Calculated properties

rev-vdW-DF2 gives BiSbTe3 (space group No. 160) (remark: doubtful: the gap is so narrow that the bands may be crossed or inverted) a calculated smallest direct gap of 0.062 eV. r2SCAN+D3(BJ) gives HfNbSnS6 (space group P3m1) a lattice constant a of 3.559 Å and a lattice constant c of 17.67 Å. DFT-LDA predicts that a freestanding sheet of 1T-HfS2 (space group No. 164) (5 ML) has a cleavage energy of 0.21 J/m². GGA-PBEsol gives B replacing Si (BSi) (site 1 of 2) in GeSi2N4 (space group No. 11) (1 out of 8) (remark: doubtful: the moment doesn't fit the electron count, so bands are partly filled on this k-mesh) a net spin moment of the cell of 0.738 μB and a largest spin moment on one atom of 0.149 μB. PBE+D3 gives KTl2Bi (space group Fm-3m) a calculated band gap of 0.00 eV. GGA-PBE predicts that N substituting for O (next to 2 Hf and 1 Ti) in HfTiO4 (space group I-4m2) (1 in 20) has a calculated widest gap near the Fermi level of 1.419 eV and a calculated gap between filled and empty levels of 0.623 eV. Experiment gives HfTiO4 (orthorhombic, Pbcn) an optical gap of 3.42 eV (nanostructure, nanocrystalline sputtered film, allowed indirect transition, optical transmission). SevenNet-0 (machine-learned potential) gives ordered PtGe0.5Si0.5 (space group No. 31) a formation energy of -0.61 eV per atom. PBE+D3(BJ) predicts that a (0001)-oriented Li3Bi surface (space group No. 194) (12.8 Å slab) has an electron affinity of 1.99 eV. DFT-LDA gives a freestanding sheet of 1T-SnSSe (4 ML) (remark: doubtful) an electron affinity of 6.55 eV. GGA-PBEsol gives a (11-20)-oriented HfZrCN surface (space group No. 160) (6.5 Å slab) a work function of 3.41 eV. DFT-LDA gives a neutral Pt vacancy in BaPtSi (space group P213) (24-atom cell) a density of states within about 0.4 eV of the Fermi level of 0.346 states/eV per atom. DFT-LDA gives the (11-20) surface of Ge2SiC (space group R3m) (7.1 Å film) a surface energy of 1.02 J/m². DFT-LDA predicts that a freestanding sheet of ordered MoS0.5SeTe0.5 (space group No. 11) (1-layer-thick film) (remark: doubtful: it includes the strain energy of another functional's geometry) has a formation energy of -0.64 eV per atom. r2SCAN+rVV10 predicts that a freestanding sheet of Bi5SbSeTe8 (space group No. 8) (2 ML) has an electron affinity of 4.47 eV. PET-OMAD-S (machine-learned potential) predicts that Ta5Sb3As (space group No. 8) has a formation energy of -0.29 eV per atom. PBE0@PBE gives a neutral Mg vacancy (site 1 of 3) in MgSnO2 (space group Pm) (24-atom cell) a calculated widest gap near the Fermi level of 2.317 eV and a calculated gap between filled and empty levels of 2.317 eV.